Simulation summary

Formula & Space group & Case & Theory & Remark & Result \\
\hline
Ta$_2$Mo$_3$ (010) & #69 & 9.2 Å thin film & PBE & - & mean distance to the nearest neighbour 2.718 Å; distance between the film's outermost nuclei 6.992 Å; shortest distance between two atoms 2.671 Å \\
WCoCuAl (110) & #99 & 5.9 Å thin film & EAM (force field) & - & surface energy 1.8 J/m² \\
LaY & P63/mmc & - & PBEsol & doubtful: it includes the strain energy of another functional's geometry & formation energy 0.0 eV per atom \\
Ge$_3$Si$_2$C (010) & #8 & 7.2 Å thin film & PBEsol & - & mean distance to the nearest neighbour 2.049 Å; distance between the film's outermost nuclei 6.202 Å; shortest distance between two atoms 1.794 Å \\